DFT results

Crystal	Symmetry	Method	Result
distrontium copper trioxide	Immm, #71	r2SCAN	particle elongation (Gibbs–Wulff construction) 1.06; flatness of the Wulff construction 1.217; area fraction of the dominant facet family in the Wulff shape 37 %; mean surface energy of the equilibrium morphology 0.85 J m-2; formation energy E_f of 5 nm NPs -2.210 eV/atom; equilibrium morphology sphericity 0.86
Y12Re5C15	P-62m, #189	r2SCAN	bulk modulus B0 136 GPa